DFT results

Within harmonic transition-state theory on RPBE//rev-vdW-DF2, the reaction Ru(cod)(CO)3* → Ru(CO)3* + cod* on Ru(0001) precovered with 7.5 O per nm² (1.59 nm² cell, cod: 1,5-cyclooctadiene) (remark: the barrier may be far too high, as the path may not begin at the reactant's lowest pose; only an estimate, as no saddle converged; may be too fast, as any rise to the separated fragments isn't counted) is found to have a log₁₀ of the reaction probability per gas-surface collision at 300 °C, without blocking by the layer of -11.3.